Task: estimate the RPBE//rev-vdW-DF2 result for the elementary step SiHCl3* + * → SiHCl2* + Cl* on Mo(111) (remark: it probably has a faster way to split; the saddle is mainly another motion than the bond's breaking; the reactant is unbound in this method, so this means little).
Answer: reaction barrier measured from the adsorbed reactant 0.30 eV

Q: What does r2SCAN+rVV10//rev-vdW-DF2 give for the reaction Zn(hfac)* → Zn* + hfac* on Ru(0001) (hfac: hexafluoroacetylacetonate) (remark: the same calculation in rev-vdW-DF2 missed its lab check; the saddle has no imaginary mode on a rigid slab; an earlier saddle may be higher)?
A: The reaction barrier measured from the adsorbed reactant is 0.24 eV.